Simulation summary

We ran the study of adsorption in HSE06 (starting from r²SCAN+rVV10's structures) on a (101)-oriented surface of tetragonal NbCs2I4F2 (I4/mmm) and found that its CO adsorption energy (HSE06) is -0.08 eV.
We ran r²SCAN+rVV10 on monoclinic ordered Sc0.125Al0.875N (Cm) and found that its G-modulus is 108 GPa and its Young's modulus E is 275 GPa.
When tetragonal NdBaON (P4/nmm) is calculated with r2SCAN meta-GGA, the bulk elastic modulus is 76 GPa.
When Ca24Mg7PdO32 (C2/m) is calculated with PBE0, the net magnetization is 0.03 μB/atom.
When the (11-22) surface of Pt2ZrAl (P63/mmc) is calculated with GGA-PBEsol, the surface formation energy is 2.24 J/m^2.
When triclinic In21Li17O40 (P1) is calculated with HSE06 hybrid DFT, the theoretical band gap is 3.15 eV.
When rhombohedral Hf3CN (R3m) is calculated with r2SCAN meta-GGA, the bulk elastic modulus is 195 GPa.
We ran r²SCAN+rVV10 on monoclinic indium germanate and found that its G-modulus is 54 GPa and its Young's modulus E is 144 GPa.
When rhombohedral MoScO3 (R3c) is calculated with r²SCAN+U, the volume per atom is 11.9 A^3/atom.
When monoclinic Be10Se11 (C2/m) is calculated with r²SCAN+rVV10, the formation energy per atom is -0.85 eV/atom.
We ran r²SCAN+U on Cu2Mn2Mo3O12 (P212121) and found that its net magnetization is 0.00 μB/atom.
When rhombohedral Mg24PN15 (R-3) is calculated with r²SCANh, the formation energy per atom is -0.88 eV/atom.